- Na<sub>2</sub>RbPS<sub>4</sub> (space group #121): r2SCAN meta-GGA min. optical phonon freq. at Γ (imag. as negative) 59.99 1/cm, mean electronic dielectric constant ε<sub>∞</sub> 3.368, long-wavelength refractive index n<sub>∞</sub> averaged over polarisation directions 1.835, Δn (n<sub>e</sub> − n<sub>o</sub>) 0.010
- Sc<sub>6</sub>CuAuIn<sub>4</sub> (space group #139), biaxially strained by +3% in the (001) plane: r2SCAN meta-GGA min. optical phonon freq. at Γ (imag. as negative) -50.50 1/cm
- Cd<sub>3</sub>ZnO<sub>4</sub> (space group #6): r2SCAN meta-GGA formation enthalpy -1.3 eV/atom
- Cs<sub>2</sub>SrPb<sub>2</sub>Se<sub>4</sub> (space group #12): SevenNet-l3i5 (machine-learned potential) formation enthalpy -1.1 eV/atom